{"compound": "monolayer of Al2SeTe2 adopting the α-In2Se3 structure, layer sequence Te–Al–Te–Al–Se from top to bottom", "system": "fixed-lattice uniform reversal, polar form with bottom tetrahedral metal", "method": "DFT-PBEsol", "remark": "not checked against measurements; rough, as the gap is nearly or fully closed; the gap closes away from the polar form, so it's sensitive to the k-mesh", "ΔEsw from the polar form [meV per 5-atom cell]": 116.37, "switching barrier back from the reversed form [meV per 5-atom cell]": 41.04}
{"compound": "an α-In2Se3-type monolayer of In2S2Se (S-In-Se-In-S from the bottom)", "system": "uniform polarization reversal at fixed lattice", "method": "DFT-PBEsol", "remark": "not checked against measurements", "barrier to ferroelectric switching [meV per 5-atom cell]": 17.52}
{"compound": "an α-In2Se3-type monolayer of GaInSeTe2 (Te-Ga-Se-In-Te from the bottom)", "system": "the polar form is the one with its fourfold metal below, uniform polarization reversal at fixed lattice", "method": "DFT (LDA)", "remark": "not checked against measurements; the gap closes away from the polar form, so it's sensitive to the k-mesh", "ΔEsw from the polar form [meV per 5-atom cell]": 450.84, "switching barrier back from the reversed form [meV per 5-atom cell]": 1.24}